crystal & symmetry & functional & result \\
\hline
Cs2Ca2AsSb & P4mm & PBEsol & shear modulus (Hill average) 10.33 GPa; Young's modulus (Hill average) 26.35 GPa; elastic constant C11 40.82 GPa; elastic constant C12 6.35 GPa; elastic constant C13 12.86 GPa \\
LiIr2Ge2 & I4/mmm & MACE-MPA-0 (machine-learned potential) & shear modulus (Hill average) 30.21 GPa; Young's modulus (Hill average) 82.69 GPa; elastic constant C11 167.3 GPa; elastic constant C12 91.72 GPa; elastic constant C13 75.49 GPa; elastic constant C33 133.8 GPa \\
ordered CsSr$_{0.5}$Ca$_{0.5}$Br$_3$ & No. 225 & PET-MAD-S 1.6 (machine-learned potential) & shear modulus (Hill average) 10.79 GPa; Young's modulus (Hill average) 27.49 GPa; elastic constant C11 47.67 GPa; elastic constant C12 6.50 GPa; elastic constant C44 6.79 GPa; Poisson's ratio (Hill average) 0.274 \\
SnHgAg$_2$Se$_2$Te$_2$ & No. 42 & PET-OMat-S (machine-learned potential) & shear modulus (Hill average) 13.05 GPa; Young's modulus (Hill average) 35.18 GPa; Poisson's ratio (Hill average) 0.348; longitudinal speed of sound in a polycrystal 3.019 km/s; transverse speed of sound in a polycrystal 1.457 km/s; elastic Debye temperature 153.5 K \\